First-principles data

r²SCAN gives GaZn3Au4Ba2 (space group P-4m2, No. 115) an electronic DOS in a window of about ±0.2 eV centered on the Fermi energy of 0.412 states/eV per atom.
HSEsol predicts that YRu3AlAs (space group P-6m2) (remark: doubtful) has an electronic DOS in a window of about ±0.2 eV centered on the Fermi energy of 0.577 states/eV per atom.
r2SCAN-L predicts that AuAg2Se2 (space group C2/m) (on the lattice of AuAg2S2) has an electronic DOS in a window of about ±0.2 eV centered on the Fermi energy of 0.430 states/eV per atom.
PET-OMat-S (machine-learned potential) gives Ga2In3P2As3 (space group Imm2, No. 44) a Debye temperature from elastic constants of 284.3 K.
rev-vdW-DF2 predicts that SnC2O4 (space group C2/c) has an E_f of -1.29 eV per atom.
LAK predicts that Cd3MnMg4S4Te4 (space group Cm, No. 8) (uniaxial strain ∥ [010]: +3%) has a maximum spin magnetic moment on a single atom of 4.431 Bohr magnetons.
r²SCAN predicts that SnCdPb2Te4 (space group R3m, No. 160) (uniaxial strain ∥ [0001]: -0.5%) has a theoretical band-gap energy of 0.37 eV.
PET-OMAD-S (machine-learned potential) predicts that In2ScAl5N8 (space group Cm) has a min. optical phonon freq. at Γ (imag. as negative) of 89.12 1/cm.